Computed values

Within PBEsol, a (11-20)-oriented HgZnTe2 surface (R3m) (slab thickness = 4.4 Å) is found to have a theoretical Eg of 1.7 eV.